With DFT (r2SCAN), we obtain for Ba7Cd2Zn4Hf4O21 (No. 12) a calculated density of 7.32 g cm⁻³, an energy above the convex hull of competing phases of 58 meV/atom and a cohesive energy per atom of 5.62 eV atom⁻¹. Calculations on BaGeSi (No. 11) with DFT (r2SCAN) yield a calculated density of 4.38 g cm⁻³, an energy above the convex hull of competing phases of 1 meV/atom and a cohesive energy per atom of 4.07 eV atom⁻¹. With DFT (r2SCAN), we obtain for ZnSc9N10 (No. 160) a calculated density of 4.42 g cm⁻³, an energy above the convex hull of competing phases of 77 meV/atom, a cohesive energy per atom of 6.17 eV atom⁻¹ and a Fermi-level density of states of 0.21 per eV per atom. Calculations on TaNb2Sn (P-4m2) with DFT (r2SCAN) yield a calculated density of 10.83 g cm⁻³, an energy above the convex hull of competing phases of 1 meV/atom, a cohesive energy per atom of 6.20 eV atom⁻¹ and a Fermi-level density of states of 1.25 per eV per atom. Calculations on eta-Ta2N3 (No. 62) with DFT (r2SCAN) yield a calculated density of 13.49 g cm⁻³, an energy above the convex hull of competing phases of 55 meV/atom, a cohesive energy per atom of 7.29 eV atom⁻¹ and a Fermi-level density of states of 0.26 per eV per atom. Calculations on CoNi (No. 51) with DFT (r2SCAN) yield a calculated density of 9.19 g cm⁻³, an energy above the convex hull of competing phases of -9 meV/atom, a cohesive energy per atom of 4.71 eV atom⁻¹ and a Fermi-level density of states of 0.55 per eV per atom. Calculations on Ti2Nb2Zn (No. 139) with DFT (r2SCAN) yield a calculated density of 6.87 g cm⁻³, an energy above the convex hull of competing phases of 8 meV/atom, a cohesive energy per atom of 4.82 eV atom⁻¹ and a Fermi-level density of states of 1.08 per eV per atom. Calculations on Mg2NbO2F3 (No. 31) with DFT (r2SCAN) yield a calculated density of 4.37 g cm⁻³, an energy above the convex hull of competing phases of 11 meV/atom and a cohesive energy per atom of 5.62 eV atom⁻¹.